Task: estimate the PBEsol on HSE06 geometries result for C replacing O neighboring C replacing O in HZO in Pc, #7 (polar orthorhombic phase, Hf and Zr in alternate (001) planes, charge +1, spin 1/2, on the O site with 2 Hf and 2 Zr at a mean 2.19 Å and the O site with 2 Hf and 2 Zr at a mean 2.19 Å, about C1 symmetry, nucleus: Hf with 6 O at 2.03 to 2.26 Å and 1 C at 2.43 Å, 2.43 Å from the atom with the most spin) (remark: this charge is never the stable one).
Answer: net spin on the atom (in its Voronoi cell) 0.011 electrons

Task: estimate the r2SCAN on HSE06 geometries result for Ti replacing Al neighboring Zr replacing Al in aluminum nitride (charge 0, spin 1, about Cs symmetry, nucleus: Ti with 4 N at 1.99 to 2.10 Å, part of the defect and with the most spin) (remark: the ground state is unsure).
Answer: net spin on the atom (in its Voronoi cell) 1.035 electrons

Task: estimate the DD-PBE0 on HSE06 geometries result for Cr on La's site in hexagonal La2O3 in P-3m1 (charge -2, spin 5/2, about C1 symmetry, nucleus: La with 8 O at 2.35 to 2.92 Å, 5.52 Å from the atom with the most spin) (remark: this charge is never the stable one; the ground state is unsure).
Answer: net spin on the atom (in its Voronoi cell) 0.004 electrons

Q: What does DD-PBE0 on HSE06 geometries give for N replacing O neighboring a missing Y atom in bixbyite yttrium oxide (charge 0, spin 1, on the Y site with 6 O at a mean 2.28 Å, about C1 symmetry, nucleus: Y with 6 O at 2.18 to 2.63 Å, 3.42 Å from the atom with the most spin, mean of 2 alike)?
A: The net spin on the atom (in its Voronoi cell) is 0.008 electrons.

Q: What does DD-PBE0 on HSE06 geometries give for Mg on Si's site next to P on Si's site in 4H-SiC in P63mc (4H polytype, charge +1, spin 1, on the quasi-cubic site of Si and the quasi-cubic site of Si, about C1 symmetry, nucleus: Si with 4 C at 1.85 to 1.88 Å, 1.85 Å from the atom with the most spin)?
A: The net spin on the atom (in its Voronoi cell) is 0.003 electrons.

Task: estimate the HSE result for vanadium replacing Hf in m-hafnium oxide (charge +2, spin 1/2, about C1 symmetry, nucleus: Hf with 7 O at 2.02 to 2.21 Å, 2.19 Å from the atom with the most spin) (remark: a lower, rearranged state exists).
Answer: net spin on the atom (in its Voronoi cell) -0.011 electrons, net p spin on the atom (in its PAW sphere) -0.001 electrons and net d spin on the atom (in its PAW sphere) -0.011 electrons

Q: What does HSE give for interstitial Ag in wurtzite GaN in P63mc (charge +2, spin 1/2, about Cs symmetry, nucleus: Ag with 5 N at 2.07 to 2.45 Å and 5 Ga at 2.35 to 2.57 Å, part of the defect, 2.07 Å from the atom with the most spin)?
A: The net spin on the atom (in its Voronoi cell) is 0.113 electrons, the net s spin on the atom (in its PAW sphere) is 0.003 electrons, the net p spin on the atom (in its PAW sphere) is 0.012 electrons, the net d spin on the atom (in its PAW sphere) is 0.079 electrons and the net f spin on the atom (in its PAW sphere) is 0.001 electrons.

Task: estimate the HSE result for Hf replacing Zr neighboring Nb replacing Zr in monoclinic zirconia (charge -1, spin 1, about C1 symmetry, nucleus: Hf with 7 O at 2.06 to 2.25 Å, part of the defect, 4.06 Å from the atom with the most spin).
Answer: net spin on the atom (in its Voronoi cell) 0.004 electrons and net d spin on the atom (in its PAW sphere) 0.004 electrons